Computed values

amorphous InGaZnO4, O atom (bonded to 1 In, 1 Ga and 1 Zn; 2.80 Å from the defect) at an O vacancy holding one H (charge -1; as H on metal; the missing O was bonded to 1 In, 1 Ga and 1 Zn; nearest metals Ga at 1.4 Å, In at 1.7 Å, Zn at 2.2 Å, Zn at 3.3 Å and In at 3.5 Å) by DFT-r2SCAN (remark: not checked against measurements; a learned potential made the glass; metals trap two of the electrons, and in HSE06 such forms are almost never as stable as charge +1; without the cell's charged background, about 0.2 eV higher per unit of positive charge; with the core hole its sign may differ) -> O 1s XPS binding energy shift (initial-state approximation) referenced to the mean of all O sites in the defect-free film -0.12 eV, initial-state contribution to the O 1s binding energy shift, referenced to the same atom with no defect present 0.30 eV
amorphous InGaZnO_x (In/Ga/Zn molar ratio 5/1/6), O atom (bonded to 1 In and 3 Zn; 2.61 Å from the defect) at an O vacancy (charge +2; the missing O was bonded to 2 In and 1 Zn; nearest metals Zn at 2.1 Å, In at 2.4 Å, In at 2.4 Å, Zn at 3.0 Å and In at 3.3 Å) by DFT-r2SCAN (remark: not checked against measurements; a learned potential made the glass; includes a lasting rearrangement of the glass; without the cell's charged background, about 0.2 eV higher per unit of positive charge; with the core hole its sign may differ) -> O 1s XPS binding energy shift (initial-state approximation) referenced to the mean of all O sites in the defect-free film 0.12 eV, initial-state contribution to the O 1s binding energy shift, referenced to the same atom with no defect present 0.57 eV
amorphous In-Zn oxide (In:Zn = 1:1), O atom (bonded to 1 In and 2 Zn; 3.16 Å from the defect) at an O vacancy holding one H (charge +1; as H on metal; the missing O was bonded to 1 In and 3 Zn; nearest metals Zn at 1.9 Å, In at 1.9 Å, Zn at 2.1 Å, Zn at 2.6 Å and Zn at 3.3 Å) by DFT-r2SCAN (remark: not checked against measurements; a learned potential made the glass; without the cell's charged background, about 0.2 eV higher per unit of positive charge; with the core hole its sign may differ) -> O 1s XPS binding energy shift (initial-state approximation) referenced to the mean of all O sites in the defect-free film -0.13 eV, initial-state contribution to the O 1s binding energy shift, referenced to the same atom with no defect present 0.05 eV
indium zinc oxide (amorphous, 1 In per 5 Zn), O atom (bonded to 1 In and 3 Zn; 3.69 Å from the defect) at interstitial H (charge +1; as a hydroxyl; nearest metals Zn at 2.3 Å, Zn at 2.4 Å, Zn at 2.4 Å, Zn at 2.5 Å and Zn at 2.9 Å) by DFT-r2SCAN (remark: not checked against measurements; a learned potential made the glass; includes a lasting rearrangement of the glass; without the cell's charged background, about 0.2 eV higher per unit of positive charge; with the core hole its sign may differ) -> O 1s XPS binding energy shift (initial-state approximation) referenced to the mean of all O sites in the defect-free film 0.04 eV, initial-state contribution to the O 1s binding energy shift, referenced to the same atom with no defect present 0.02 eV
amorphous In-Ga oxide (In:Ga = 1:1), O atom (bonded to 1 In and 2 Ga; to 2 In and 2 Ga without the defect; 2.78 Å from the defect) at an O vacancy holding one H (charge -1; as H on metal; the missing O was bonded to 1 In and 2 Ga; nearest metals In at 1.5 Å, Ga at 1.7 Å, Ga at 2.7 Å, Ga at 3.5 Å and In at 3.7 Å) by DFT-r2SCAN (remark: not checked against measurements; a learned potential made the glass; metals trap two of the electrons, and in HSE06 such forms are almost never as stable as charge +1; without the cell's charged background, about 0.2 eV higher per unit of positive charge; with the core hole its sign may differ) -> O 1s XPS binding energy shift (initial-state approximation) referenced to the mean of all O sites in the defect-free film 0.14 eV, initial-state contribution to the O 1s binding energy shift, referenced to the same atom with no defect present 0.22 eV
amorphous InGaZnO_x (In/Ga/Zn molar ratio 4/1/1), O atom (bonded to 3 In; 2.20 Å from the defect) at an O vacancy holding one H (charge +1; as H on metal; the missing O was bonded to 4 In; nearest metals In at 2.0 Å, In at 2.1 Å, In at 2.2 Å, In at 2.8 Å and In at 3.7 Å) by DFT-r2SCAN (remark: not checked against measurements; a learned potential made the glass; without the cell's charged background, about 0.2 eV higher per unit of positive charge; with the core hole its sign may differ) -> O 1s XPS binding energy shift (initial-state approximation) referenced to the mean of all O sites in the defect-free film -0.19 eV, initial-state contribution to the O 1s binding energy shift, referenced to the same atom with no defect present -0.27 eV
amorphous InGaZnO_x (In/Ga/Zn molar ratio 2/1/1), O atom (bonded to 2 In and 1 Ga; 3.30 Å from the defect) at an O vacancy (charge 0; the missing O was bonded to 3 In and 1 Zn; nearest metals In at 1.8 Å, In at 2.0 Å, Zn at 2.1 Å, In at 2.6 Å and Ga at 3.3 Å) by DFT-r2SCAN (remark: not checked against measurements; a learned potential made the glass; with the core hole its sign may differ) -> O 1s XPS binding energy shift (initial-state approximation) referenced to the mean of all O sites in the defect-free film 0.00 eV, initial-state contribution to the O 1s binding energy shift, referenced to the same atom with no defect present -0.10 eV
amorphous InGaZnO_x (In/Ga/Zn molar ratio 5/1/3), O atom (bonded to 1 In, 1 Ga and 2 Zn; 2.86 Å from the defect) at an O vacancy (charge +2; the missing O was bonded to 2 In, 1 Ga and 1 Zn; nearest metals In at 2.3 Å, In at 2.3 Å, Zn at 2.5 Å, Ga at 2.9 Å and In at 3.3 Å) by DFT-r2SCAN (remark: not checked against measurements; a learned potential made the glass; the structure isn't a minimum in HSE06; includes a lasting rearrangement of the glass; without the cell's charged background, about 0.2 eV higher per unit of positive charge; with the core hole its sign may differ) -> O 1s XPS binding energy shift (initial-state approximation) referenced to the mean of all O sites in the defect-free film 0.64 eV, initial-state contribution to the O 1s binding energy shift, referenced to the same atom with no defect present 0.20 eV
indium zinc oxide (amorphous, 1 In per 3 Zn), O atom (bonded to 3 In and 1 Zn; 2.41 Å from the defect) at an O vacancy holding two H (charge +2; as one H on metal and a hydroxyl; the missing O was bonded to 1 In and 3 Zn; nearest metals Zn at 2.0 Å, Zn at 2.3 Å, Zn at 2.4 Å, In at 2.4 Å and Zn at 3.2 Å) by DFT-r2SCAN (remark: not checked against measurements; a learned potential made the glass; without the cell's charged background, about 0.2 eV higher per unit of positive charge; with the core hole its sign may differ) -> O 1s XPS binding energy shift (initial-state approximation) referenced to the mean of all O sites in the defect-free film -0.14 eV, initial-state contribution to the O 1s binding energy shift, referenced to the same atom with no defect present 0.18 eV
amorphous In-Ga oxide (In:Ga = 3:1), O atom (bonded to 3 In; to 4 In without the defect; 2.87 Å from the defect) at interstitial H (charge -1; as a hydroxyl; nearest metals In at 2.6 Å, In at 2.7 Å, In at 2.8 Å, In at 2.9 Å and In at 3.1 Å) by DFT-r2SCAN (remark: not checked against measurements; a learned potential made the glass; it may ionize in a larger cell; metals trap two of the electrons, and in HSE06 such forms are almost never as stable as charge +1; without the cell's charged background, about 0.2 eV higher per unit of positive charge; with the core hole its sign may differ) -> O 1s XPS binding energy shift (initial-state approximation) referenced to the mean of all O sites in the defect-free film -0.61 eV, initial-state contribution to the O 1s binding energy shift, referenced to the same atom with no defect present -0.72 eV
amorphous InGaZnO_x (In/Ga/Zn molar ratio 3/1/1), O atom (bonded to 3 In and 1 Zn; 3.84 Å from the defect) at an O vacancy holding one H (charge +1; as H on metal; the missing O was bonded to 1 In and 3 Zn; nearest metals In at 2.0 Å, Zn at 2.1 Å, Zn at 2.2 Å, Zn at 2.7 Å and Zn at 3.2 Å) by DFT-r2SCAN (remark: not checked against measurements; a learned potential made the glass; without the cell's charged background, about 0.2 eV higher per unit of positive charge; with the core hole its sign may differ) -> O 1s XPS binding energy shift (initial-state approximation) referenced to the mean of all O sites in the defect-free film 0.46 eV, initial-state contribution to the O 1s binding energy shift, referenced to the same atom with no defect present -0.04 eV
amorphous In-Ga-Zn oxide (In:Ga:Zn = 3:2:1), O atom (bonded to 3 In and 1 Ga; 3.51 Å from the defect) at interstitial H (charge +1; as a hydroxyl; nearest metals Ga at 2.4 Å, In at 2.6 Å, Zn at 2.6 Å, Ga at 2.8 Å and In at 3.1 Å) by DFT-r2SCAN (remark: not checked against measurements; a learned potential made the glass; without the cell's charged background, about 0.2 eV higher per unit of positive charge; with the core hole its sign may differ) -> O 1s XPS binding energy shift (initial-state approximation) referenced to the mean of all O sites in the defect-free film 0.47 eV, initial-state contribution to the O 1s binding energy shift, referenced to the same atom with no defect present 0.15 eV